Calculations on the gas-phase dissociation Si(NHtBu)2⁺ → Si(NHtBu)⁺ + NHtBu with ωB97M-V//ωB97X-D3(BJ) (remark: not checked against measurements) yield a dissociation energy (T = 0 K) of 2.64 eV.
Calculations on the gas-phase dissociation Sn(NMe2)⁺ → Sn⁺ + NMe2 with ωB97M-V//ωB97X-D3(BJ) (remark: not checked against measurements) yield a dissociation energy (T = 0 K) of 3.19 eV.
Calculations on the gas-phase dissociation 1-C4F8⁻ → CF2CFCF2 + CF3⁻ (parent molecule: octafluoro-1-butene) with ωB97M-V//ωB97X-D3(BJ) (remark: not checked against measurements) yield a dissociation energy (T = 0 K) of 2.29 eV.
With ωB97M-V//ωB97X-D3(BJ), we obtain for the gas-phase dissociation In(MeCp)Me2⁻ (rearranged) → In(MeCp)Me + CH3⁻ (remark: not checked against measurements) a dissociation energy (T = 0 K) of 3.01 eV.
With ωB97M-V//ωB97X-D3(BJ), we obtain for the unimolecular decomposition OsH2⁻ → H + OsH⁻ in vacuum (remark: not checked against measurements; a ground state's spin is unsure) a dissociation energy (T = 0 K) of 3.41 eV.
With ωB97M-V//ωB97X-D3(BJ), we obtain for the gas-phase dissociation Si(vinyl)3⁺ → Si(vinyl)2⁺ + C2H3 (remark: not checked against measurements) a dissociation energy (T = 0 K) of 4.65 eV.
With ωB97M-V//ωB97X-D3(BJ), we obtain for the gas-phase dissociation BBrI2⁻ → BI2 + Br⁻ (remark: not checked against measurements) a dissociation energy (T = 0 K) of 2.07 eV.
Calculations on the gas-phase dissociation Ru(allyl)2(CO)2⁺ → Ru(allyl)2(CO)⁺ + CO with ωB97M-V//ωB97X-D3(BJ) (remark: not checked against measurements) yield a dissociation energy (T = 0 K) of 0.75 eV.